Calculated properties

Formula & Case & Theory & Remark & Result \\
\hline
the gas-phase reaction CH3NCNCH3 → CH3NCN + CH3 & - & RPBE//PBE0-D3(BJ) & - & reaction enthalpy at 298 K 262.7 kJ/mol \\
the gas-phase reaction Sn(NiPr2)4 → SnH(NiPr2)3 + iPrN=CMe2 & - & ωB97M-V//PBE0-D3(BJ) & not checked against measurements & reaction enthalpy at 298 K 29.1 kJ/mol; Gibbs energy of reaction at 298 K and 1 bar -43 kJ/mol; Gibbs energy of reaction at 500 K and 1 bar -90 kJ/mol; Gibbs energy of reaction at 700 K and 1 bar -135 kJ/mol \\
gas-phase reaction Al(CH3CH(CH3)O)(CH3)2 + SiH(NH2)3 → AlH(CH3CH(CH3)O)(CH3) + Si(CH3)(NH2)3 & second reactant: a molecular model of a hydride on nitride; surface modeled: silicon nitride & r2SCAN-D4//ωB97X-D3(BJ) & not checked against measurements; the pair has a much lower bound form, so the molecule may stay on the site instead & reaction enthalpy at 298 K -2.8 kJ/mol \\
gas-phase reaction NiCl2 → NiCl + Cl & - & r2SCAN+rVV10//PBE0-D3(BJ) & - & reaction enthalpy at 298 K 412.8 kJ/mol \\
gas-phase reaction CH3CH(CH3)NCHCHNH → CH3CHNCHCHNH + CH3 & - & r2SCAN+rVV10//PBE0-D3(BJ) & - & reaction enthalpy at 298 K 253.8 kJ/mol \\
gas-phase reaction SnH3(NCO) → SnH2 + HNCO & - & PBE0-D3(BJ) & not checked against measurements & reaction enthalpy at 298 K 121.2 kJ/mol; reaction entropy at 298 K and 1 bar 138 J/(mol K) \\
the gas-phase reaction Al(N(CH3)2)2(EtCp) → Al(N(CH3)2)(EtCp) + N(CH3)2 & - & RPBE//PBE0-D3(BJ) & not checked against measurements & reaction enthalpy at 298 K 261.8 kJ/mol \\
the gas-phase reaction La(OEt)3 → LaH(OEt)2 + MeCHO & - & ωB97M-V//PBE0-D3(BJ) & not checked against measurements & reaction enthalpy at 298 K 241.2 kJ/mol; Gibbs energy of reaction at 298 K and 1 bar 192 kJ/mol; Gibbs energy of reaction at 500 K and 1 bar 156 kJ/mol; Gibbs energy of reaction at 700 K and 1 bar 118 kJ/mol \\
gas-phase reaction Zr(N(CH3)2)3Cp → Zr(CH3NCH2)(N(CH3)2)Cp + HN(CH3)2 & - & rev-vdW-DF2//PBE0-D3(BJ) & not checked against measurements & reaction enthalpy at 298 K 198.8 kJ/mol \\
gas-phase addition of CH$_{3}$OH to MoO$_{2}$Br$_{2}$ to form MoO(CH$_{3}$O)(OH)Br$_{2}$ & - & PW6B95-D3(BJ)//ωB97X-D3(BJ) & not checked against measurements & reaction enthalpy at 298 K -29.5 kJ/mol \\
gas-phase reaction AlCpI2 → AlI2 + Cp & - & CCSD(T)//PBE0-D3(BJ) & not checked against measurements & reaction enthalpy at 298 K 322.4 kJ/mol \\
vapor-phase reaction of the trimethylenemethane complex Ru(TMM)(CO)$_{2}$ with NH$_{3}$ yielding RuH(NH$_{2}$)(TMM)(CO)$_{2}$ & tmm: trimethylenemethane & ωB97M-V//ωB97X-D3(BJ) & this method missed its lab check on transition metals' reaction enthalpies; a species has a lower, rearranged form & reaction enthalpy at 298 K 93.5 kJ/mol; Gibbs energy of reaction at 100 °C and 1 bar 148.1 kJ/mol; Gibbs energy of reaction at 200 °C and 1 bar 162.7 kJ/mol; Gibbs energy of reaction at 300 °C and 1 bar 176.9 kJ/mol; Gibbs energy of reaction at 400 °C and 1 bar 191.0 kJ/mol \\
gas-phase reaction B(OtBu)3 + NH3 → B(NH2)(OtBu)2 + tBuOH & - & ωB97M(2)//PBE0-D3(BJ) & not checked against measurements & reaction enthalpy at 298 K 40.5 kJ/mol \\
abstraction SiH$_{2}$Cl$_{2}$(g) + H(g) → SiHCl$_{2}$(g) + H$_{2}$(g) & - & PBE0-D3(BJ)//ωB97X-D3(BJ) & - & reaction enthalpy at 298 K -51.7 kJ/mol \\
gas-phase silyl group transfer between MoF$_{6}$ and SiHCl$_{3}$ producing Mo(SiCl$_{3}$)F$_{5}$ and HF & - & CCSD(T)//ωB97X-D3(BJ) & not checked against measurements & reaction enthalpy at 298 K 78.2 kJ/mol \\
the gas-phase reaction Fe(hfac)2 + H2O → Fe(OH)(hfac) + Hhfac & hfac: hexafluoroacetylacetonato & PBE0-D3(BJ) & not checked against measurements & reaction enthalpy at 298 K 118.4 kJ/mol; reaction entropy at 298 K and 1 bar 65 J/(mol K) \\